{"formula": "InS", "sg": "P63/mmc", "case": "electrons", "xc": "HSE06 + SOC", "Seebeck coefficient at 300 K (doping 1e+18 per cm³) [μV/K]": -280, "Seebeck coefficient at 300 K (doping 1e+19 per cm³) [μV/K]": -111, "Seebeck coefficient at 300 K (doping 1e+20 per cm³) [μV/K]": -33}